Calculated properties

Formula	Space group	Functional	Plasma frequency [eV]	Rms Fermi velocity [×10⁵ m/s]	Resistivity times mean free path [×10⁻¹⁶ Ω m²]	Lowest plasma frequency [eV]	Highest plasma frequency [eV]	Resistivity times mean free path along best axis [×10⁻¹⁶ Ω m²]
Y₂NiPt₄Ga₃	P4̄m2	DFT-r2SCAN	3.85	4.60	16.1	3.08	4.18	13.8
Sc2AsSe	P4/mmm	DFT-r2SCAN	4.63	6.64	15.5	4.57	4.75	15.3